With r2SCAN meta-GGA, we obtain for tetragonal O6RuSb2 (P42/mnm, No. 136) a spin-wave stiffness coefficient of 274 meV Å² and a magnetic exchange stiffness (Aex) of 0.21 pJ/m.

With r2SCAN meta-GGA, we obtain for MnPtCr2O8 (Cmmm) a spin-wave stiffness coefficient of 1250 meV Å² and a magnetic exchange stiffness (Aex) of 4.3 pJ/m.

With r2SCAN meta-GGA, we obtain for cubic F6YZn (Fm-3m, No. 225) a spin-wave stiffness coefficient of 1050 meV Å² and a magnetic exchange stiffness (Aex) of 3.1 pJ/m.

Calculations on orthorhombic MoRh2V3 (Cmmm, No. 65) with r2SCAN meta-GGA yield a spin-wave stiffness coefficient of 947 meV Å² and a magnetic exchange stiffness (Aex) of 13 pJ/m.

With r2SCAN meta-GGA, we obtain for Ta2MnRh (P4/mmm) a spin-wave stiffness coefficient of 747 meV Å² and a magnetic exchange stiffness (Aex) of 12 pJ/m.

Calculations on hexagonal FeMo2Ni3 (P63/mmc, No. 194) with r2SCAN meta-GGA yield a spin-wave stiffness coefficient of 544 meV Å² and a magnetic exchange stiffness (Aex) of 17 pJ/m.

With r2SCAN meta-GGA, we obtain for tetragonal Fe2Ge2Ho (I4/mmm, No. 139) a spin-wave stiffness coefficient of 484 meV Å² and a magnetic exchange stiffness (Aex) of 12 pJ/m.

With r2SCAN meta-GGA, we obtain for cubic O6RuSr2Ta (Fm-3m, No. 225) a spin-wave stiffness coefficient of 938 meV Å² and a magnetic exchange stiffness (Aex) of 3.0 pJ/m.

With r2SCAN meta-GGA, we obtain for cubic BaMgO6SrTa (F-43m, No. 216) a spin-wave stiffness coefficient of 580 meV Å² and a magnetic exchange stiffness (Aex) of 1.7 pJ/m.

Calculations on trigonal F8HgLi2Rb3 (P-3m1, No. 164) with r2SCAN meta-GGA yield a spin-wave stiffness coefficient of 404 meV Å² and a magnetic exchange stiffness (Aex) of 0.68 pJ/m.

Calculations on cubic Cs4F12KMg3 (Im-3m, No. 229) with r2SCAN meta-GGA yield a spin-wave stiffness coefficient of 519 meV Å² and a magnetic exchange stiffness (Aex) of 0.62 pJ/m.

Calculations on tetragonal Mn5V4W (P4/mmm, No. 123) with r2SCAN meta-GGA (remark: may be wrong, to judge by measurements) yield a spin-wave stiffness coefficient of 6350 meV Å² and a magnetic exchange stiffness (Aex) of 48 pJ/m.

With r2SCAN meta-GGA, we obtain for cubic Ba2CaO6Pd (Fm-3m, No. 225) a spin-wave stiffness coefficient of 759 meV Å² and a magnetic exchange stiffness (Aex) of 4.2 pJ/m.

Calculations on orthorhombic CoInSc (Cmcm, No. 63) with r2SCAN meta-GGA yield a spin-wave stiffness coefficient of 670 meV Å² and a magnetic exchange stiffness (Aex) of 5.9 pJ/m.

Calculations on cubic AlF6Sr (Fm-3m, No. 225) with r2SCAN meta-GGA yield a spin-wave stiffness coefficient of 263 meV Å² and a magnetic exchange stiffness (Aex) of 0.71 pJ/m.

Calculations on tetragonal Rh3Sn (I4/mmm, No. 139) with r2SCAN meta-GGA yield a spin-wave stiffness coefficient of 443 meV Å² and a magnetic exchange stiffness (Aex) of 2.6 pJ/m.

Calculations on Ba2CaTaO6 (C2/m) with r2SCAN meta-GGA yield a spin-wave stiffness coefficient of 765 meV Å² and a magnetic exchange stiffness (Aex) of 2.0 pJ/m.

Calculations on Rb2LiZnF6 (R-3m) with r2SCAN meta-GGA yield a spin-wave stiffness coefficient of 188 meV Å² and a magnetic exchange stiffness (Aex) of 0.54 pJ/m.

Calculations on trigonal CaMnO6Sb (P-31c, No. 163) with r2SCAN meta-GGA yield a spin-wave stiffness coefficient of 475 meV Å² and a magnetic exchange stiffness (Aex) of 3.4 pJ/m.

With r2SCAN meta-GGA, we obtain for rhombohedral KO6PtSr3 (R-3c, No. 167) a spin-wave stiffness coefficient of 411 meV Å² and a magnetic exchange stiffness (Aex) of 1.0 pJ/m.

With r2SCAN meta-GGA, we obtain for rhombohedral IrNb3O12Rb2 (R-3m, No. 166) a spin-wave stiffness coefficient of 250 meV Å² and a magnetic exchange stiffness (Aex) of 0.71 pJ/m.

With r2SCAN meta-GGA, we obtain for orthorhombic Co3TaTi2 (Imma, No. 74) a spin-wave stiffness coefficient of 679 meV Å² and a magnetic exchange stiffness (Aex) of 12 pJ/m.

With r2SCAN meta-GGA, we obtain for tetragonal Co2CuSc2 (P4/mbm, No. 127) a spin-wave stiffness coefficient of 1520 meV Å² and a magnetic exchange stiffness (Aex) of 12 pJ/m.

With r2SCAN meta-GGA, we obtain for monoclinic IrNa5O6 (C2/m, No. 12) a spin-wave stiffness coefficient of 135 meV Å² and a magnetic exchange stiffness (Aex) of 0.76 pJ/m.